Crystal, Symmetry, Method, Remark, N(E) within ~0.2 eV of EF [states/eV per atom], Mean Fermi speed [10⁵ m/s], Highest spin moment of any atom [Bohr magnetons]
tetragonal Ir2MnZn, P4/mmm, DFT (LDA), not the ground state, 0.852, 3.997, 0.000